Computed values

Compound & System & Method & Remark & Result \\
\hline
gas-phase reaction PtCl2(cod) → PtCl2 + cod & cod: 1,5-cyclooctadiene & a collision-limit estimate on CCSD(T)//PBE0-D3(BJ) & not checked against measurements; spin-orbit coupling is treated only roughly; the program warned about an electronic state & log10 k$_{∞}$ (s⁻¹), upper bound, 200 °C -16.4; log10 k$_{∞}$ (s⁻¹), upper bound, 300 °C -10.2; log10 k$_{∞}$ (s⁻¹), upper bound, 400 °C -5.8 \\
antipolar orthorhombic Pbca HfO$_{2}$ with a cadmium cation fraction of 3.12% and a compensating oxygen-vacancy concentration of 1.56% of O sites & zero pressure, one Hf$_{31}$CdO$_{63}$ SQS & DFT (PBEsol) & not checked against measurements & energy referenced to the polar Pca21 structure -14.8 meV per formula unit \\